Al₃Ga₅N₈ in I4̄m2 by PW91 (remark: doubtful: it includes the strain energy of another functional's geometry) → formation energy referenced to the F4̄3m phases of GaN and AlN 2.817 meV/atom
CuAu-ordered AlGaN₂ in P4̄m2 by PET-OMAD-S (machine-learned potential) → formation energy referenced to the F4̄3m phases of GaN and AlN -2.476 meV/atom
AlGa3N4 in P-43m by rSCAN (remark: doubtful: it includes the strain energy of another functional's geometry) → formation energy referenced to the F4̄3m phases of GaN and AlN 0.747 meV/atom